Calculated properties

ordered Mg0.5Cd0.5S (R3m, No. 160), Br(S) (next to 1 Cd and 3 Mg), 1 out of 14
functional: PET-OMat-S (machine-learned potential)
energy of substitution: 0.6 eV

GeSi3C3Sn (P3m1, No. 156), Al(Si) (next to 3 C), 1 out of 12
functional: PBEsol
remark: doubtful
energy of substitution: -1.3 eV

ordered In0.5Ga0.5N (P3m1, No. 156), C(N) (site 2 of 6), 1 out of 18
functional: PBE
energy of substitution: 3.0 eV

defect chalcopyrite Ga2ZnS4, Cl(S), 1 out of 20
functional: r2SCAN+D3(BJ)
remark: doubtful: it includes the strain energy of another functional's geometry
energy of substitution: 1.4 eV

In3Sc4N7 (C2/m, No. 12), Sn(In) (site 1 of 2), 1 out of 6
functional: PBE
energy of substitution: 0.8 eV

CuLi5Cl6 (P3m1, No. 156), Cd(Li) (site 2 of 5), 1 out of 15
functional: RPBE
remark: doubtful: it includes the strain energy of another functional's geometry
energy of substitution: 3.3 eV

W2GeSi3 (P2/m), Zn substituting for Ge, 1 in 4
functional: r2SCAN
energy of substitution: 0.2 eV

Ga4TeSeS2 (P3m1, No. 156), Sn(Ga) (site 4 of 4), 1 out of 16
functional: vdW-DF-C09
remark: doubtful: it includes the strain energy of another functional's geometry
energy of substitution: 1.3 eV